DFT results

With rev-vdW-DF2, we obtain for Cd$_{4}$HgTe$_{5}$ in #119 (remark: doubtful: it includes the strain energy of another functional's geometry) a formation energy of -0.32 eV/atom.
With MACE-MPA-0 (machine-learned potential), we obtain for Ca4Ru2CoIrSn8 in Cm a polycrystalline transverse sound velocity of 2.015 km/s and a θ$_{D}$ from elastic constants of 238.3 K.
Calculations on V$_{2}$MoGe$_{6}$ in #21 with HSE12s yield a density of electronic states g(E) within roughly 0.2 eV on either side of the Fermi level of 0.276 states/eV per atom.
With SOGGA, we obtain for the (100) surface plane of HgZn$_{4}$STe$_{4}$ in #44 (8.5 Å film) a CBM depth below vacuum of 3.77 eV.
With HSE06 hybrid DFT, we obtain for the (010) surface of Pd3Au4Cu in C2/m (4.0 Å film) (remark: doubtful: it includes the strain energy of another functional's geometry) a surface energy σ of 1.27 J m-2.
Calculations on the (010) surface plane of In$_{2}$Ga$_{2}$N$_{3}$As in #8 (8.5 Å film) with r2SCAN meta-GGA yield a CBM depth below vacuum of 4.53 eV.
Calculations on the Zn$_\text{As}$ defect (8-fold site) in niobium diarsenide (NbAs$_{2}$) in #12 (1 in 24) with HSE06 hybrid DFT yield a calculated energy gap between occupied and unoccupied states of 0.000 eV.
With r2SCAN meta-GGA, we obtain for the neutral C$_\text{i}$ defect in palladium(III) oxide (Pd$_{2}$O$_{3}$) in #65 (30-atom cell, Pd-rich) an E$_{form}$ of 1.81 eV.
Calculations on the (001) surface of Ti3MoC3 in Cmcm (6.4 Å film) with DFT (PBEsol) yield a vacuum work function of 4.14 eV.
Calculations on the (110) surface plane of BaCa$_{3}$Ge$_{2}$ in #26 (4.3 Å film) with HSE12+SOC yield a calculated direct band gap of 0.292 eV.
With HSE12, we obtain for the neutral N$_\text{i}$ defect in CrWN$_{2}$ in #8 (32-atom cell) a M$_{tot}$ per cell of 1.01 μ_B and a maximum spin magnetic moment on a single atom of 3.123 μ_B.
With SevenNet-l3i5 (machine-learned potential), we obtain for a sheet of Bi$_{2}$Sb$_{3}$GaTe$_{9}$ in #8 (1 layer) (remark: doubtful: it includes the strain energy of another functional's geometry) a formation energy of -0.17 eV/atom.
With DFT (PBEsol), we obtain for Ti$_{10}$Sn$_{7}$ in #162 a lowest optical phonon frequency at Γ (imaginary shown as negative) of 73.46 cm⁻¹.
Calculations on a sheet of tantalum diselenide (TaSe$_{2}$) in #64 (1 layer) with rev-vdW-DF2 yield a density of electronic states g(E) within roughly 0.2 eV on either side of the Fermi level of 0.856 states/eV per atom.
With r2SCAN meta-GGA, we obtain for Ti$_{2}$Ru in #63 a mean atomic volume of 15.2 Å³/atom.
With SevenNet-l3i5 (machine-learned potential), we obtain for SrCu2As2 in P4/nmm a formation energy of -0.53 eV/atom.
With rev-vdW-DF2, we obtain for the Cl$_\text{Se}$ defect (site 5 of 5) in NbW$_{3}$Se$_{5}$Te$_{3}$ in #1 (1 in 10) a density of electronic states g(E) within roughly 0.4 eV on either side of the Fermi level of 0.377 states/eV per atom.
With PET-MAD-S 1.6 (machine-learned potential), we obtain for Al$_{3}$GaSb$_{4}$ in #215 an estimated Vickers hardness (empirical correlation) of 3.987 GPa, a longitudinal sound speed in the polycrystalline material of 4.361 km/s, a polycrystalline transverse sound velocity of 2.422 km/s and a θ$_{D}$ from elastic constants of 260.2 K.
Calculations on the neutral O$_\text{i}$ defect in BeLa$_{3}$CrS$_{7}$ in #173 (24-atom cell) with AM05+U (remark: not the ground state) yield a M$_{tot}$ per cell of 5.999 μ_B and a maximum spin magnetic moment on a single atom of 3.181 μ_B.
Calculations on the (010) surface plane of iridium tetrafluoride (IrF$_{4}$) in #43 (9.5 Å film) with r2SCAN meta-GGA yield a surface energy σ of 0.68 J m-2.
Calculations on W$_{3}$MoSe$_{3}$Te$_{5}$ in #8 with r2SCAN+rVV10 yield an a-axis length of 28.49 Å, a cell length b of 3.447 Å and a lattice constant c of 5.971 Å.
Calculations on the (110) surface plane of Sr$_{6}$GeN$_{2}$ in #12 (9.5 Å film) with DFT (PBEsol) yield a vacuum work function of 2.46 eV.
With r2SCAN meta-GGA, we obtain for Cd$_{3}$Sn$_{2}$PbAs$_{3}$Sb$_{3}$ in #8 a density of electronic states g(E) within roughly 0.4 eV on either side of the Fermi level of 0.117 states/eV per atom, a Hill-averaged shear modulus G$_{H}$ of 17.71 GPa, an isotropic Young's modulus in the Voigt–Reuss–Hill (VRH) scheme of 46.75 GPa, a mixing enthalpy with respect to R3m CdSnAsSb and R3m CdPbAsSb of -0.721 meV per atom, a ν (Hill average) of 0.320 and a longitudinal sound speed in the polycrystalline material of 3.362 km/s.
Calculations on a neutral Zn vacancy (next to 7 Ca, 1 Sr and 6 Zn) in SrCa5Zn6 in C2/m (36-atom cell) with DFT (PBEsol) yield a density of electronic states g(E) within roughly 0.4 eV on either side of the Fermi level of 0.689 states/eV per atom.